Calculated properties

With SevenNet-l3i5 (machine-learned potential), we obtain for Ag substituting for Ca (4-fold site) in Ca2Sn (space group Pnma) (1 in 16) a substitution energy of 0.74 eV. With PET-OMAD-S+D3(BJ) (machine-learned potential), we obtain for trigonal ordered In0.5Ga0.5Sb (space group P3m1, no. 156) an E_f of 0.00 eV atom⁻¹. With DFT-PBEsol, we obtain for the (100) tetragonal LaCuSb2 surface (space group P4/nmm, no. 129) (film thickness 6.5 Å) an average distance from each atom to its closest neighbor of 2.817 Å, a vertical distance between the film's topmost and bottommost nuclei of 4.791 Å and a min. internuclear distance of 2.538 Å. With MACE-MPA-0 (machine-learned potential), we obtain for Ba2ZrTiO6 (space group Fm-3m) an E_f of -3.30 eV atom⁻¹. Calculations on an atomically thin sheet of rhombohedral ordered In0.5Ga0.5Se (space group R3m, no. 160) (2-layer stack) with DFT (LDA) (remark: doubtful: it includes the strain energy of another functional's geometry) yield a cleaving energy of 0.17 J/m². Calculations on AlVC2 (space group P63mc) with DFT-PBEsol yield a frequency of the lowest Γ-point optical mode (negative values denote imaginary frequencies) of 116.9 1/cm. With EAM (force field), we obtain for tetragonal CoCu2 (space group I4/mmm, no. 139) (remark: without LO-TO splitting) a highest phonon wavenumber at q = 0 (without LO–TO splitting) of 250 1/cm. Calculations on an atomically thin sheet of TaMo3Se8 with DFT-r2SCAN yield a DOS within ~0.4 eV of E_F of 0.317 states/eV per atom. Calculations on the (101) tetragonal Hf2Ge surface (space group I4/mcm, no. 140) (film thickness 8.2 Å) with DFT-PBEsol yield a work function Φ of 3.63 eV. Calculations on a (10-10)-oriented film of Al6C3SeS2 (~10 Å thick ({11-20} of the parent hexagonal lattice), outermost Al replaced by In) with DFT-PBEsol yield an average distance from each atom to its closest neighbor of 2.048 Å, a vertical distance between the top and bottom atoms of 9.294 Å and a shortest interatomic distance between a substituted site and the remainder of the film of 2.043 Å. With DFT (LDA), we obtain for Sc_V in hexagonal MoVS4 (space group P-6m2, no. 187) (1/4 substitution) (remark: doubtful: a missing or small moment may come from starting with too little spin, or none) a DOS within ~0.4 eV of E_F of 0.371 states/eV per atom. With DFT-PBE, we obtain for neutral Va_Bi (site 2 of 2) in monoclinic Bi2TiMoO8 (space group C2, no. 5) (relative to the pure elements, supercell of 24 atoms) an E_f of 6.24 eV. When SiC (cubic, beta, F-43m) is measured, the formation enthalpy is -65.3 kJ/mol (298.15 K). With DFT-r2SCAN, we obtain for monoclinic silicon carbide (space group Pm, no. 6) (remark: doubtful: it includes the strain energy of another functional's geometry) an E_f of 0.43 eV atom⁻¹. Calculations on C_N (site 2 of 6) in trigonal InGa2N3 (space group P3m1, no. 156) (1/18 substitution) with DFT-PBE (remark: doubtful) yield a net spin magnetisation per cell of 0.246 Bohr magnetons and a max. atomic spin moment m_s of 0.037 Bohr magnetons. Experimentally, the (110) surface of GaP (F-43m) has a surface energy of 1.9 J/m² (zinc-blende, (110) face). With PBE+D3(BJ), we obtain for the (110) zinc-blende gallium phosphide surface (space group F-43m, no. 216) (film thickness 11.5 Å) a surface energy per unit area of 1.02 J/m². With rVV10, we obtain for an atomically thin sheet of monoclinic ordered Hf0.5Zr0.5O2 (space group C2/m, no. 12) (1L) a conduction band minimum below the vacuum level of 3.52 eV. With DFT-PBE, we obtain for the (11-20) trigonal GeSiCSn surface (space group P3m1, no. 156) (film thickness 5.6 Å) a DOS within ~0.2 eV of E_F of 0.344 states/eV per atom. Experiment gives Cu (Fm-3m) a mean surface energy of 1.67 J/m² (near melting point). With DFT-PBEsol, we obtain for the (11-20) hcp copper surface (film thickness 6.4 Å) (remark: doubtful: it includes the strain energy of another functional's geometry) a surface energy per unit area of 2.13 J/m². With DFT-PBEsol, we obtain for a (110)-oriented film of NiPd (parent-cubic {100} orientation, with a thickness of about 8 Å) a work function Φ of 5.09 eV. With HSE06@PBE, we obtain for the (11-20) trigonal GaAl2PAs2 surface (space group P3m1, no. 156) (film thickness 4.0 Å) a calculated lowest direct band-gap energy E_dir of 2.753 eV. Calculations on a neutral Mg vacancy (site 2 of 2) in Mg5ZnO6 (space group P31m) (36-atom cell, from the pure elements) with DFT-r2SCAN yield an E_f of 9.12 eV. Calculations on the (100) monoclinic ZrTiGe2Si2 surface (space group C2, no. 5) (film thickness 8.7 Å) with DFT-PBE yield a work function Φ of 4.00 eV. With PBE+D3, we obtain for the (11-20) surface of BeSiP2 (space group R3m) (5.4 Å film) a work function Φ of 5.40 eV. Calculations on trigonal Al5GaN4AsP (space group P3, no. 143) with DFT-r2SCAN yield a volume of 13.7 Å³ per atom. With DFT-PBEsol, we obtain for gallium-I (remark: doubtful) a DOS within ~0.4 eV of E_F of 0.230 states/eV per atom. Calculations on rhombohedral Ga4PAs2Sb (space group R3m, no. 160) with PET-MAD-S 1.6 (machine-learned potential) yield a C44 of 34.78 GPa. Calculations on Ga substituting for Si in Si4GeC3 (space group P-43m) (6.25% Ga) with DFT-PBE yield a DOS within ~0.4 eV of E_F of 0.180 states/eV per atom. Calculations on the (11-20) hexagonal CoCu surface (space group P-6m2, no. 187) (film thickness 9.9 Å) with PET-OMat-S (machine-learned potential) yield a surface energy per unit area of 1.96 J/m². With DFT (LDA), we obtain for MgCd3Zn2O6 (space group P3m1) a calculated electronic gap between occupied and empty levels of 0.021 eV. Experiment gives HfO2 (phase not stated) an electron affinity of 2.5 eV. Calculations on the (100) tetragonal hafnium oxide surface (film thickness 8.8 Å) with MS2 yield a conduction band minimum below the vacuum level of 1.61 eV. With DFT-r2SCAN, we obtain for the (110) orthorhombic CoNiSi2 surface (space group Pmm2, no. 25) (film thickness 8.7 Å) a work function Φ of 4.95 eV. With DFT-PBEsol, we obtain for the (111) vacancy-ordered double perovskite cesium tin(IV) iodide surface (film thickness 7.0 Å) (remark: doubtful: it includes the strain energy of another functional's geometry) a surface energy per unit area of 0.05 J/m².